First-principles data

B2 TiRu (Pm-3m), Cu_{Ti} center, 1 in 16 by PBEsol → density of electronic states g(E) within roughly 0.4 eV on either side of the Fermi level 0.380 states/eV per atom
SrRh6SbAs3 (P-6m2), As_{Rh}^0 center (4-fold site), 33-atom cell by r2SCAN+SOC → density of electronic states g(E) within roughly 0.4 eV on either side of the Fermi level 0.484 states/eV per atom
MoNiP (Pnma), vanadium-for-Mo substitution, 1 in 8 by HSEsol → density of electronic states g(E) within roughly 0.4 eV on either side of the Fermi level 0.403 states/eV per atom, DOS spin polarization near EF 7.60 %, total spin moment per cell 4.384 μB, maximum local spin moment 1.647 μB
HfZrMoRh (P4mm), Ag_{Rh} center, 1 in 8 by r2SCAN → density of electronic states g(E) within roughly 0.4 eV on either side of the Fermi level 0.741 states/eV per atom
NbVMo2 (Fm-3m), Mo_{Nb}^0 center, 32-atom cell by AM05 → density of electronic states g(E) within roughly 0.4 eV on either side of the Fermi level 0.733 states/eV per atom
Pd2Cu13 (P-1), Pt substituting for Pd, 1 in 4 by PBEsol → density of electronic states g(E) within roughly 0.4 eV on either side of the Fermi level 0.322 states/eV per atom
YCu6Ga6 (C2/m), Hg_{Ga} center (site 3 of 3), 1 in 12 by SG4 → density of electronic states g(E) within roughly 0.4 eV on either side of the Fermi level 0.269 states/eV per atom
Sr2AgGeSi2 (Fmmm) by HSE06 → density of electronic states g(E) within roughly 0.4 eV on either side of the Fermi level 0.144 states/eV per atom
TiAu4 (C2/m), Bi_{Ti} center, 1 in 6 by r2SCAN → density of electronic states g(E) within roughly 0.4 eV on either side of the Fermi level 0.534 states/eV per atom
Ti2AlC MAX phase, Bi_{Ti} center, 1 in 16 by HISS → density of electronic states g(E) within roughly 0.4 eV on either side of the Fermi level 0.271 states/eV per atom
La3Pd(110) slab (Cmcm), 7.3 Å film by r2SCAN+SOC → density of electronic states g(E) within roughly 0.4 eV on either side of the Fermi level 1.401 states/eV per atom
Zr5Te6 (P-3m1), W_{Zr} center (site 2 of 4), 1 in 15 by PBEsol → density of electronic states g(E) within roughly 0.4 eV on either side of the Fermi level 0.636 states/eV per atom
Hf2Zr3TiFeSe2 (Cm) by r2SCAN → density of electronic states g(E) within roughly 0.4 eV on either side of the Fermi level 0.694 states/eV per atom, mixing energy relative to Hf3Zr3FeSe2 and Zr3Ti3FeSe2 in the P31m structure 22.67 meV/atom
Ba2CaAu3Sn4 (P-4m2), Ba_{i}^0 center, 30-atom cell by WC → density of electronic states g(E) within roughly 0.4 eV on either side of the Fermi level 0.423 states/eV per atom
TiNb3Co7Cu (R3m) by HSE06 → density of electronic states g(E) within roughly 0.4 eV on either side of the Fermi level 0.651 states/eV per atom
HfSb2 (P4/nmm), Sb_{Hf}^0 center, 24-atom cell by r2SCAN → density of electronic states g(E) within roughly 0.4 eV on either side of the Fermi level 0.358 states/eV per atom
Mg7Sb (P-6m2), Ag_{Mg} center (site 2 of 3), 1 in 42 by r2SCAN (remark: doubtful) → density of electronic states g(E) within roughly 0.4 eV on either side of the Fermi level 0.356 states/eV per atom
PtNi6Ge (P-6m2), V_{Ni}^0 center (site 2 of 2), 24-atom cell by HISS → density of electronic states g(E) within roughly 0.4 eV on either side of the Fermi level 0.252 states/eV per atom, DOS spin polarization near EF -11.82 %, total spin moment per cell 14.96 μB, maximum local spin moment 1.009 μB
In3Al2N4As (Cm) by BEEF-vdW → density of electronic states g(E) within roughly 0.4 eV on either side of the Fermi level 0.066 states/eV per atom
Ba4Sn2Bi5 (P-1), V_{Sn}^0 center, 33-atom cell by BLYP → density of electronic states g(E) within roughly 0.4 eV on either side of the Fermi level 0.476 states/eV per atom
HfZrAuAg (P4mm) by OFR2 → density of electronic states g(E) within roughly 0.4 eV on either side of the Fermi level 0.522 states/eV per atom
IrRhCoCu (P3m1), Pt_{Co} center, 1 in 9 by BEEF-vdW → density of electronic states g(E) within roughly 0.4 eV on either side of the Fermi level 0.988 states/eV per atom, DOS spin polarization near EF -5.33 %, total spin moment per cell 25.25 μB, maximum local spin moment 1.907 μB
TiNb3S6 (P6322) by r2SCAN (remark: doubtful: the run may have ended in a false, metastable or unconverged electronic or spin state) → density of electronic states g(E) within roughly 0.4 eV on either side of the Fermi level 0.298 states/eV per atom, DOS spin polarization near EF 82.55 %
La2Pd4NiSb3 (P-4m2), Ni_{Sb}^0 center (5-fold site), 30-atom cell by PBEsol → density of electronic states g(E) within roughly 0.4 eV on either side of the Fermi level 0.804 states/eV per atom
MgZrAu6 (C2/m), Ta_{Zr} center, 1 in 4 by HSE06 → density of electronic states g(E) within roughly 0.4 eV on either side of the Fermi level 0.274 states/eV per atom
Mo5RuAgAl (Pmm2), Si_{Al} center, 1 in 4 by HSE06 → density of electronic states g(E) within roughly 0.4 eV on either side of the Fermi level 0.449 states/eV per atom
TaNb5As2P4 (Cm) by HSE06 → density of electronic states g(E) within roughly 0.4 eV on either side of the Fermi level 0.150 states/eV per atom
NiAl8 (I4/mmm), V_{Al}^0 center (next to 10 Al and 2 Ni), 27-atom cell by v2-sregTM (remark: doubtful) → density of electronic states g(E) within roughly 0.4 eV on either side of the Fermi level 0.460 states/eV per atom
PtAu2Sn3 (R-3c), Ga_{Sn} center, 1 in 12 by HSE06 → density of electronic states g(E) within roughly 0.4 eV on either side of the Fermi level 0.299 states/eV per atom
SnMoSe4 (Cm), V_{Mo}^0 center, 36-atom cell by rVV10 → density of electronic states g(E) within roughly 0.4 eV on either side of the Fermi level 0.447 states/eV per atom
Y3Pt4Ge4 (C2/m), neutral Ge vacancy (3-fold site), 33-atom cell by r2SCAN+D3(BJ)-ATM → density of electronic states g(E) within roughly 0.4 eV on either side of the Fermi level 0.365 states/eV per atom
Ru2NiCu (P4/mmm), Ru_{Cu}^0 center, 36-atom cell by HSE06 → density of electronic states g(E) within roughly 0.4 eV on either side of the Fermi level 0.818 states/eV per atom